optB88-vdW//r2SCAN+rVV10 run on Cu (111), bare, reaction benzotriazole → C6H4N3* + H* (by N-H scission), 0.88 nm² surface unit cell (remark: r2SCAN+rVV10 missed its lab check on barriers) finished: E_a from the adsorbed state = 0.85 eV, transition-state level, with the zero of energy at the separated reactants = -0.03 eV
rev-vdW-DF2 run on bare TiN(100), ordered monolayer of the thiol C6H6S (R-SH → RS* + ½ H2, R = phenyl), 3.74 molecules per nm², 1 per cell finished: mean number of adsorbate–substrate bonds = 2 per molecule, mean molecule–substrate sulfur–titanium bond distance = 2.64 Å
LAK ΔSCF on r2SCAN geometries run on reduced-density amorphous InGaZnO4 (ρ = 4.75 g cm⁻³), O atom (neighbours Zn at 1.91 Å (which has 4 O), In at 2.07 Å (4 O), In at 2.20 Å (5 O); 2.87 Å from the defect) at an O vacancy (charge 0; the missing O was bonded to 3 In; nearest metals In at 1.8 Å, In at 1.9 Å, In at 2.3 Å, Ga at 3.2 Å and Zn at 3.6 Å) (remark: not checked against measurements; a learned potential made the glass) finished: O 1s core-level binding energy shift relative to the O average in the defect-free film = -0.65 eV
LAK on r2SCAN geometries run on amorphous In-Ga-O with In:Ga = 1:2, In atom (with a share of the trapped electrons; neighbours O at 2.08, 2.15, 2.16, 2.23 and 2.30 Å; nearest metal In at 2.72 Å; 5.31 Å from the defect) at interstitial H (charge -1; as a hydroxyl; nearest metals Ga at 2.4 Å, In at 2.5 Å, In at 2.8 Å, Ga at 2.9 Å and Ga at 3.0 Å) (remark: such values missed their lab check, which had only other elements; a learned potential made the glass; it may ionize in a larger cell; metals trap two of the electrons, and in HSE06 such forms are almost never as stable as charge +1) finished: ¹¹⁵In quadrupole coupling C_Q (eQV_zz/h) = 217 MHz, electric field gradient asymmetry parameter = 0.10
scalar-relativistic MP2 run on an isolated pair of neutral F and Co atoms, lowest electronic state found, head-on collision, by centre-of-mass energy (remark: not checked against measurements) finished: r_min at 1 eV = 1.291 Å, r_min at 3 eV = 1.247 Å, r_min at 10 eV = 1.143 Å, r_min at 30 eV = 0.985 Å, r_min at 100 eV = 0.762 Å, r_min at 300 eV = 0.567 Å
r2SCAN+rVV10 run on a free-standing (0001) film of 3 cation layers cut from wurtzite (P63mc) AlN, 2×2 cell, with 3 × (F⁻ added on the positive face and H⁺ added on the negative face) per 33 Å² cell (remark: not checked against measurements) finished: polar displacement at the film center normalized to the bulk value (along the bulk polar direction) = 104 %, absolute in-plane polar displacement of the cations with respect to the anions at mid-film = 0.004 Å, polar displacement of cations relative to anions at the film center, toward the positive surface = 0.609 Å
RPBE//rev-vdW-DF2 run on dissociation of adsorbed CNH2 into adsorbed CNH and an adsorbed H atom on Si-terminated MnP-type RhSi(011) (axes b < a < c) (remark: not checked against measurements) finished: ΔE_rxn (species adsorbed separately) = 0.01 eV
DFT-r2SCAN run on symmetric Σ21 (4-21) [11-2] tilt boundary in FCC Rh finished: largest interstitial void radius, measured to the nearest nucleus = 2.19 Å